Compound	Symmetry	Method	Formation energy from the elements [eV atom⁻¹]	expt.
monoclinic OsTe4W2	C2/m, monoclinic	r²SCAN+rVV10	0.28	-
monoclinic O8Sn2TeZn	C2/m, monoclinic	r2SCAN meta-GGA	-1.55	-
tetragonal GeHfO6Sn	P42nm, tetragonal	r2SCAN meta-GGA	-2.43	-
tetragonal AuTa5	P4/mmm, tetragonal	r2SCAN meta-GGA	-0.03	-
cubic Ca3SnTe4	Pm-3m, cubic	r²SCAN+rVV10	-1.51	-
Zn3Si2P4Te	C2	r²SCANh	-0.39	-
monoclinic Ba4KNb4O24Rb3Ti4	Cm, monoclinic	r2SCAN meta-GGA	-3.06	-
monoclinic B2O3	Cc, monoclinic	HSE06 hybrid DFT	-2.38	B2O3 (phase not stated): formation enthalpy = -1263 kJ/mol (298 K, crystalline)
triclinic B2Cu2KLaS6	P1, triclinic	HSE06 hybrid DFT	-1.02	-
zinc blende BSb	-	r²SCAN+rVV10	0.30	-
monoclinic MoO6Y2	-	r2SCAN meta-GGA	-3.21	-
LiCu2InS4	I-4	r²SCAN+rVV10	-0.61	-